## CsTlY2Se4 [P-6m2]
r²SCAN+rVV10 results
energy of formation: -1.82 eV/atom